Relaxed structures from a DFT study of the etch step (*Ge)3GeBr + H(g) → (*Ge)2GeHBr + *Ge• (H• breaking the Ge-Ge back bond) on Ge(111), with one Br on each top Ge atom

They can include metastable forms, forms that only their symmetry keeps from distorting, and reference structures, such as a clean host or a free molecule. Many lattices were held, and may come from another functional. Learned potentials proposed many of the starting structures, and made any amorphous part.

A slab (9 Br, 54 Ge and 10 H atoms, net moment 1 μB), relaxed in r2SCAN+rVV10 with the first 27 atoms held:
73
Lattice="11.9997 0 0 -5.9999 10.3921 0 0 0 25" pbc="T T F"
H 0 0 6
H 4 0 6
H 8 0 6
H -2 3.464 6
H 2 3.464 6
H 6 3.464 6
H -4 6.928 6
H 0 6.928 6
H 4 6.928 6
Ge 0 0 7.541
Ge 4 0 7.541
Ge 8 0 7.541
Ge -2 3.464 7.541
Ge 2 3.464 7.541
Ge 6 3.464 7.541
Ge -4 6.928 7.541
Ge 0 6.928 7.541
Ge 4 6.928 7.541
Ge 0 2.309 8.358
Ge 4 2.309 8.358
Ge 8 2.309 8.358
Ge -2 5.773 8.358
Ge 2 5.773 8.358
Ge 6 5.773 8.358
Ge -4 9.237 8.358
Ge 0 9.237 8.358
Ge 4 9.237 8.358
Ge 0.004 2.302 10.795
Ge 4.006 2.302 10.795
Ge 8.003 2.304 10.795
Ge -1.997 5.766 10.795
Ge 2.003 5.765 10.796
Ge 6.003 5.769 10.795
Ge -3.996 9.231 10.796
Ge 0.003 9.228 10.795
Ge 4.001 9.233 10.795
Ge 2.006 1.148 11.617
Ge 6.006 1.145 11.617
Ge 10.004 1.149 11.618
Ge 0.004 4.611 11.618
Ge 4.006 4.611 11.617
Ge 8.003 4.612 11.616
Ge -1.995 8.074 11.618
Ge 2.005 8.074 11.62
Ge 6.003 8.078 11.616
Ge 1.994 1.15 14.071
Ge 5.994 1.145 14.069
Ge 9.993 1.15 14.071
Ge -0.005 4.615 14.071
Ge 3.998 4.613 14.067
Ge 7.995 4.612 14.068
Ge -2.004 8.076 14.071
Ge 2 8.074 14.069
Ge 5.994 8.075 14.067
Ge 1.998 3.461 14.851
Ge 5.997 3.455 14.85
Ge 9.996 3.458 14.856
Ge 0 6.923 14.854
Ge 4 6.919 14.857
Ge 7.994 6.92 14.851
Ge -2.006 10.385 14.854
Ge 1.996 10.381 14.855
Ge 5.994 10.383 14.851
Br -1.991 3.456 17.167
Br 2.013 3.462 17.161
Br 6.007 3.455 17.163
Br -3.996 6.921 17.163
Br 0.013 6.921 17.165
Br 4.018 6.915 17.167
Br -5.989 10.378 17.161
Br -1.987 10.386 17.165
Br 2.013 10.379 17.165
H 5.955 5.754 19.177

A slab (9 Br, 54 Ge and 10 H atoms, net moment 1 μB), relaxed in r2SCAN+rVV10 with the first 27 atoms held:
73
Lattice="11.9997 0 0 -5.9999 10.3921 0 0 0 25" pbc="T T F"
H 0 0 6
H 4 0 6
H 8 0 6
H -2 3.464 6
H 2 3.464 6
H 6 3.464 6
H -4 6.928 6
H 0 6.928 6
H 4 6.928 6
Ge 0 0 7.541
Ge 4 0 7.541
Ge 8 0 7.541
Ge -2 3.464 7.541
Ge 2 3.464 7.541
Ge 6 3.464 7.541
Ge -4 6.928 7.541
Ge 0 6.928 7.541
Ge 4 6.928 7.541
Ge 0 2.309 8.358
Ge 4 2.309 8.358
Ge 8 2.309 8.358
Ge -2 5.773 8.358
Ge 2 5.773 8.358
Ge 6 5.773 8.358
Ge -4 9.237 8.358
Ge 0 9.237 8.358
Ge 4 9.237 8.358
Ge 0 2.311 10.795
Ge 4 2.297 10.775
Ge 8 2.311 10.795
Ge -2 5.775 10.795
Ge 1.988 5.788 10.798
Ge 6.011 5.788 10.797
Ge -4.012 9.227 10.813
Ge 0.012 9.226 10.814
Ge 4 9.24 10.806
Ge 4.001 4.616 11.539
Ge 2.003 1.154 11.608
Ge 6 1.154 11.607
Ge 10.001 1.158 11.622
Ge -0.001 4.62 11.62
Ge 8.003 4.62 11.619
Ge -1.999 8.081 11.627
Ge 2.026 8.081 11.678
Ge 5.978 8.082 11.678
Ge 4.001 4.362 13.924
Ge 1.999 1.122 14.052
Ge 6.005 1.123 14.052
Ge 10.002 1.152 14.074
Ge 0 4.623 14.072
Ge 8.003 4.622 14.07
Ge -1.997 8.069 14.082
Ge 2.035 8.069 14.155
Ge 5.97 8.069 14.154
Ge 0.013 0.005 14.848
Ge 7.994 0.006 14.846
Ge 1.978 3.415 14.825
Ge 6.028 3.416 14.824
Ge -1.997 3.465 14.855
Ge 0.012 6.929 14.886
Ge 7.996 6.928 14.883
Ge -1.997 10.383 14.856
H 4.002 5.659 15.138
Ge 4.004 7.253 15.399
Br 7.915 0.215 17.149
Br 2.103 3.64 17.123
Br 5.916 3.636 17.122
Br 4.009 0.045 17.166
Br 0.106 0.222 17.151
Br -1.991 3.535 17.166
Br -4.006 6.968 17.194
Br 0.022 6.971 17.196
Br 4.012 7.6 17.69

A slab (9 Br, 54 Ge and 10 H atoms, net moment 1 μB), relaxed in r2SCAN+rVV10 with the first 27 atoms held:
73
Lattice="11.9997 0 0 -5.9999 10.3921 0 0 0 25" pbc="T T F"
H 0 0 6
H 4 0 6
H 8 0 6
H -2 3.464 6
H 2 3.464 6
H 6 3.464 6
H -4 6.928 6
H 0 6.928 6
H 4 6.928 6
Ge 0 0 7.541
Ge 4 0 7.541
Ge 8 0 7.541
Ge -2 3.464 7.541
Ge 2 3.464 7.541
Ge 6 3.464 7.541
Ge -4 6.928 7.541
Ge 0 6.928 7.541
Ge 4 6.928 7.541
Ge 0 2.309 8.358
Ge 4 2.309 8.358
Ge 8 2.309 8.358
Ge -2 5.773 8.358
Ge 2 5.773 8.358
Ge 6 5.773 8.358
Ge -4 9.237 8.358
Ge 0 9.237 8.358
Ge 4 9.237 8.358
Ge 0.002 2.314 10.796
Ge 4.002 2.313 10.795
Ge 8.001 2.313 10.796
Ge -1.998 5.777 10.796
Ge 2.002 5.777 10.796
Ge 6.002 5.777 10.796
Ge -3.997 9.242 10.795
Ge 0.003 9.241 10.796
Ge 4.004 9.241 10.795
Ge 2.004 1.158 11.618
Ge 6.003 1.157 11.619
Ge 10.003 1.158 11.616
Ge 0.003 4.622 11.619
Ge 4.003 4.622 11.617
Ge 8.004 4.622 11.62
Ge -1.996 8.086 11.619
Ge 2.005 8.086 11.615
Ge 6.005 8.085 11.616
Ge 2.004 1.152 14.071
Ge 6.005 1.154 14.071
Ge 10.004 1.155 14.069
Ge 0.003 4.618 14.072
Ge 4.003 4.614 14.066
Ge 8.003 4.621 14.074
Ge -2 8.083 14.074
Ge 2 8.082 14.064
Ge 6.001 8.081 14.065
Ge 4.001 6.923 14.841
Ge -1.995 3.462 14.858
Ge 2.005 3.461 14.853
Ge 6.005 3.462 14.854
Ge -4 6.928 14.86
Ge 0.004 6.927 14.852
Ge -5.996 10.388 14.85
Ge -1.993 10.391 14.857
Ge 2.008 10.387 14.852
Br -1.98 3.451 17.169
Br 2.018 3.457 17.164
Br 6.015 3.455 17.164
Br -3.999 6.927 17.17
Br 0.021 6.921 17.163
Br 4.024 6.92 17.152
Br -1.978 10.386 17.167
Br 2.025 10.377 17.162
Br 6.009 10.368 17.163
H 5.051 8.453 19.201

A slab (9 Br, 54 Ge and 10 H atoms, net moment 1 μB), relaxed in r2SCAN+rVV10 with the first 27 atoms held:
73
Lattice="11.9997 0 0 -5.9999 10.3921 0 0 0 25" pbc="T T F"
H 0 0 6
H 4 0 6
H 8 0 6
H -2 3.464 6
H 2 3.464 6
H 6 3.464 6
H -4 6.928 6
H 0 6.928 6
H 4 6.928 6
Ge 0 0 7.541
Ge 4 0 7.541
Ge 8 0 7.541
Ge -2 3.464 7.541
Ge 2 3.464 7.541
Ge 6 3.464 7.541
Ge -4 6.928 7.541
Ge 0 6.928 7.541
Ge 4 6.928 7.541
Ge 0 2.309 8.358
Ge 4 2.309 8.358
Ge 8 2.309 8.358
Ge -2 5.773 8.358
Ge 2 5.773 8.358
Ge 6 5.773 8.358
Ge -4 9.237 8.358
Ge 0 9.237 8.358
Ge 4 9.237 8.358
Ge -0.003 2.312 10.798
Ge 4.004 2.319 10.802
Ge 8.002 2.31 10.796
Ge -1.999 5.771 10.798
Ge 1.997 5.771 10.802
Ge 6.007 5.794 10.795
Ge -3.998 9.238 10.784
Ge 0.014 9.235 10.803
Ge 4.025 9.234 10.795
Ge 2 1.149 11.6
Ge 6.002 1.154 11.621
Ge 9.999 1.151 11.623
Ge 0 4.618 11.635
Ge 4.011 4.637 11.624
Ge 7.998 4.618 11.621
Ge -2.003 8.086 11.601
Ge 2.028 8.079 11.622
Ge 6.012 8.087 11.664
Ge 1.953 1.067 14.038
Ge -2.087 8.07 14.039
Ge 5.98 1.128 14.076
Ge 10.001 1.157 14.079
Ge 0.015 4.62 14.093
Ge 4.009 4.554 14.071
Ge 8.002 4.605 14.076
Ge 5.839 7.98 14.123
Ge 1.975 8.105 14.071
Ge 1.993 3.366 14.824
Ge -0.071 6.96 14.822
Ge 7.999 0.007 14.87
Ge 6.013 3.435 14.87
Ge -1.991 3.466 14.869
Ge 7.916 6.913 14.859
Ge 5.953 10.312 14.859
Ge -2.029 10.364 14.852
Ge 3.337 6.526 15.337
H 2.205 5.884 16.159
Br 2.055 3.336 17.146
Br -0.072 7.025 17.144
Br 4.626 7.266 17.112
Br 4.031 0.007 17.16
Br 0.093 0.138 17.158
Br -1.979 3.466 17.181
Br 6.019 3.49 17.181
Br -3.817 6.921 17.156
Br 2.037 10.376 17.18

A slab (9 Br, 54 Ge and 10 H atoms, net moment 1 μB), relaxed in r2SCAN+rVV10 with the first 27 atoms held:
73
Lattice="11.9997 0 0 -5.9999 10.3921 0 0 0 27.5" pbc="T T F"
H 0 0 6
H 4 0 6
H 8 0 6
H -2 3.464 6
H 2 3.464 6
H 6 3.464 6
H -4 6.928 6
H 0 6.928 6
H 4 6.928 6
Ge 0 0 7.541
Ge 4 0 7.541
Ge 8 0 7.541
Ge -2 3.464 7.541
Ge 2 3.464 7.541
Ge 6 3.464 7.541
Ge -4 6.928 7.541
Ge 0 6.928 7.541
Ge 4 6.928 7.541
Ge 0 2.309 8.358
Ge 4 2.309 8.358
Ge 8 2.309 8.358
Ge -2 5.773 8.358
Ge 2 5.773 8.358
Ge 6 5.773 8.358
Ge -4 9.237 8.358
Ge 0 9.237 8.358
Ge 4 9.237 8.358
Ge 0.003 2.308 10.796
Ge 4.002 2.307 10.795
Ge 8.003 2.306 10.794
Ge -1.996 5.771 10.795
Ge 2.002 5.772 10.796
Ge 6.002 5.77 10.796
Ge -3.998 9.235 10.796
Ge 0.002 9.234 10.796
Ge 4.002 9.234 10.796
Ge 2.004 1.152 11.619
Ge 6.004 1.15 11.615
Ge 10.005 1.15 11.617
Ge 0.005 4.616 11.619
Ge 4.003 4.615 11.618
Ge 8.006 4.615 11.614
Ge -1.997 8.079 11.62
Ge 2.004 8.08 11.621
Ge 6.004 8.079 11.619
Ge 6.007 1.148 14.069
Ge 2.007 1.153 14.074
Ge 10.007 1.151 14.07
Ge 0.011 4.616 14.073
Ge 4.011 4.614 14.068
Ge 8.011 4.617 14.066
Ge -1.993 8.079 14.074
Ge 2.009 8.078 14.072
Ge 6.006 8.08 14.071
Ge 6.014 3.459 14.846
Ge -1.988 3.46 14.855
Ge 2.014 3.462 14.861
Ge -3.994 6.924 14.858
Ge 0.011 6.925 14.859
Ge 4.01 6.922 14.853
Ge -5.991 10.387 14.858
Ge -1.992 10.388 14.858
Ge 2.009 10.386 14.856
Br 8.002 0.009 17.166
Br -1.985 3.455 17.166
Br 2.018 3.465 17.171
Br 6.001 3.49 17.165
Br 0.016 6.922 17.17
Br 4.007 6.926 17.161
Br 8.003 6.912 17.169
Br -5.988 10.382 17.169
Br -1.986 10.387 17.168
H 5.515 4.989 19.25

A slab (9 Br, 54 Ge and 10 H atoms, net moment 1 μB), relaxed in r2SCAN+rVV10 with the first 27 atoms held:
73
Lattice="11.9997 0 0 -5.9999 10.3921 0 0 0 27.5" pbc="T T F"
H 0 0 6
H 4 0 6
H 8 0 6
H -2 3.464 6
H 2 3.464 6
H 6 3.464 6
H -4 6.928 6
H 0 6.928 6
H 4 6.928 6
Ge 0 0 7.541
Ge 4 0 7.541
Ge 8 0 7.541
Ge -2 3.464 7.541
Ge 2 3.464 7.541
Ge 6 3.464 7.541
Ge -4 6.928 7.541
Ge 0 6.928 7.541
Ge 4 6.928 7.541
Ge 0 2.309 8.358
Ge 4 2.309 8.358
Ge 8 2.309 8.358
Ge -2 5.773 8.358
Ge 2 5.773 8.358
Ge 6 5.773 8.358
Ge -4 9.237 8.358
Ge 0 9.237 8.358
Ge 4 9.237 8.358
Ge -0.003 2.313 10.797
Ge 4.007 2.319 10.802
Ge 8.005 2.31 10.796
Ge -1.998 5.768 10.798
Ge 1.996 5.77 10.802
Ge 6.006 5.79 10.798
Ge -4 9.238 10.784
Ge 0.014 9.233 10.802
Ge 4.021 9.229 10.797
Ge 2.001 1.15 11.598
Ge 10.002 1.147 11.62
Ge 6.005 1.153 11.617
Ge 0.001 4.617 11.639
Ge 4.007 4.635 11.627
Ge 7.998 4.617 11.623
Ge -2.004 8.085 11.597
Ge 2.023 8.076 11.628
Ge 6.011 8.085 11.664
Ge 1.951 1.068 14.038
Ge -2.089 8.072 14.038
Ge 5.983 1.132 14.071
Ge 10.003 1.152 14.075
Ge 0.01 4.621 14.099
Ge 4 4.555 14.075
Ge 8.001 4.608 14.078
Ge 5.841 7.98 14.125
Ge 1.967 8.101 14.077
Ge 1.986 3.363 14.828
Ge -0.08 6.962 14.826
Ge -2.025 10.369 14.847
Ge 8 0.007 14.865
Ge 6.009 3.439 14.864
Ge -1.995 3.461 14.866
Ge 7.919 6.915 14.861
Ge 5.955 10.31 14.863
Ge 3.321 6.52 15.346
H 2.202 5.881 16.184
Br -0.074 7.03 17.149
Br 4.644 7.272 17.088
Br 4.034 0.011 17.155
Br 0.093 0.138 17.162
Br 2.05 3.33 17.15
Br -1.987 3.462 17.178
Br 6.013 3.488 17.175
Br -3.818 6.927 17.159
Br 2.034 10.381 17.176
